a-Sc0.9Sr0.1O1.45 on GaN / DFT (r2SCAN) (remark: a learned potential made the glass) / insulator mass density ρ: 3.63 g cm⁻³ / electronic dielectric constant of the gate insulator: 3.91